Task: estimate the r2SCAN+SOC result for Al3GaMo4Zr4 (Amm2).
Answer: theoretical band gap 0.00 eV

Task: estimate the r2SCAN meta-GGA result for Cd2Cu2GeSi (P-6m2) (remark: doubtful: it relaxed to a cell whose proportions differ from the given one's by over 8%; without LO-TO splitting).
Answer: highest optical phonon frequency at Γ 302 cm-1

Task: estimate the HSE06+D3(BJ) result for Mo2PtS8W (P-6m2).
Answer: cell volume per atom 17.0 Å³/atom

Q: What does GGA-PBEsol give for LiSe2Y (P3m1)?
A: The conduction-band effective mass is 0.73 m₀.

Q: What does optB88-vdW give for CaMn2O8 (P-3m1)?
A: The cell volume per atom is 14.4 Å³/atom.

Task: estimate the GGA-PBEsol result for half-Heusler TiIrSb (F-43m) (+2.4% uniaxial strain along [110]).
Answer: cell volume per atom 19.1 Å³/atom

Task: estimate the r2SCAN+D3(BJ) result for LiAgTeBr6 (R3) (remark: doubtful).
Answer: directionally averaged hole effective mass (harmonic mean) 2.394 m₀

Q: What does HSE06 hybrid DFT give for Pb2Rh (Fm-3m)?
A: The ΔH_f is -0.18 eV/atom.